formula & symmetry & system & functional & remark & result & measured \\
\hline
In$_2$Li$_3$ (10$\bar{1}$1) & #166 & 11.7 Å thick & DFT-PBEsol & - & γ$_{surf}$ 0.78 J/m² & - \\
CaGe$_3$ & #139 & - & DFT-PBEsol & - & heat of formation -0.34 eV per atom & - \\
SnTi$_2$TaS$_8$ & #12 & - & DFT (r2SCAN) & - & DOS near E$_F$ (about ±0.4 eV) 0.357 states/eV per atom & - \\
Sn$_2$VMoS$_8$ & #156 & point defect Br$_{S}$ (site 2 of 8), 1 in every 32 substituted & mBEEF & doubtful: it includes the strain energy of another functional's geometry & substitutional energy -0.39 eV & - \\
InP (001) & #136 & 18.7 Å thick & DFT-PBEsol & - & EA 4.41 eV & InP (zincblende, F-43m): electron affinity = 4.35 eV (300 K) \\
Zr$_3$GeO (100) & #63 & 7.0 Å thick & hybrid DFT (HSE06) & - & computed band gap 0.00 eV & - \\
Zn$_2$CdSeTe$_2$ & #119 & - & r2SCAN+D4 & - & CBM effective mass 0.11 m₀ & - \\
Hg2CuTi-type GaCoMn$_2$ & - & - & rev-vdW-DF2 & doubtful & DOS near E$_F$ (about ±0.4 eV) 0.548 states/eV per atom; electron spin polarization in an energy window around E$_F$ 57.11 %; max. atomic spin moment m$_s$ 2.522 μ_B & - \\
Al5S8 & F-43m & P substituting for S (3-fold site), 1 in 32 & hybrid DFT (HSE06) & - & substitutional energy -1.02 eV & - \\
Mg2ZrNi9 & R-3m & - & PBEsol+DMFT & - & largest lasting magnetic moment of any d shell in the paramagnetic regime 0.145 μ_B; largest instantaneous d-shell moment m$_{inst}$ 1.005 μ_B & - \\
CoRu$_3$WSi$_5$ (110) & #99 & 4.1 Å thick & SG4 & doubtful: it includes the strain energy of another functional's geometry & γ$_{surf}$ 1.89 J/m² & - \\
InIrMg$_2$O$_6$ & #146 & - & DFT (LDA) & not the ground state; doubtful: the moment doesn't fit the electron count, so bands are partly filled on this k-mesh & max. atomic spin moment m$_s$ 1.029 μ_B & - \\
LiNi2P2 & I4/mmm & Al substituting for Li, 1 in 5 & DFT (r2SCAN) & - & a 3.782 Å; c 8.953 Å; mean dopant-site bond length (CN = 16) 2.888 Å; per-atom volume change ΔV/V$_0$ 0.446 % & - \\
Sn$_4$AuK$_3$ & #59 & point defect Sb$_{Sn}$ (site 2 of 2), 1 in every 16 substituted & DFT (r2SCAN) & - & a 6.950 Å; cell parameter along the b axis 12.67 Å; c 6.557 Å; mean dopant-site bond length (CN = 4) 2.989 Å; per-atom volume change ΔV/V$_0$ -0.818 % & - \\
Ga$_3$MnLa$_3$Ge$_2$ (10$\bar{1}$0) & #189 & 12.4 Å thick & DFT-PBEsol & not the ground state & net magnetization 0.28 μB per atom & - \\
FeMnSc$_2$CGe$_2$ (010) & #8 & 9.2 Å thick & DFT (LDA) & - & DOS near E$_F$ (about ±0.2 eV) 0.790 states/eV per atom; electron spin polarization in an energy window around E$_F$ -4.15 %; max. atomic spin moment m$_s$ 2.249 μ_B & - \\
PdYGe$_2$ (110) & #11 & 8.6 Å thick & optPBE-vdW & - & DOS near E$_F$ (about ±0.2 eV) 0.486 states/eV per atom & - \\
Rh$_8$Ru (100) & #139 & 16.0 Å thick & DFT (r2SCAN) & - & mean nearest-neighbour distance 2.611 Å; film thickness t from the outermost nuclear positions 14.55 Å; shortest interatomic distance 2.551 Å & - \\
CoFeCuGe$_2$ & #51 & - & DFT-PBEsol & - & Debye characteristic temperature from elastic data 481.3 K & - \\
GeSi$_6$C & #38 & neutral point defect V$_{Si}$ (next to 1 C), 64-atom simulation cell, with respect to the elemental phases & DFT (LDA) & doubtful: it includes the strain energy of another functional's geometry & E$_{form}$ 2.30 eV & - \\
NbCoB2 & Pnma & Rh substituting for Co, 1 in 8 & vdW-DF2 & - & DOS near E$_F$ (about ±0.4 eV) 0.543 states/eV per atom & - \\
SiS$_2$ & - & (010) surface slab, around 12 angstroms thick, outermost sulfur swapped out for oxygen & HISS & - & computed minimum vertical band gap 4.792 eV & - \\
LaCoSb2 & P4/nmm & (100) surface, 6.5 Å film & HISS & doubtful & DOS near E$_F$ (about ±0.2 eV) 0.225 states/eV per atom; electron spin polarization in an energy window around E$_F$ -0.92 % & - \\
In$_3$AlSc$_8$Se$_4$ & #166 & - & SevenNet-l3i5 (machine-learned potential) & - & heat of formation -0.96 eV per atom & - \\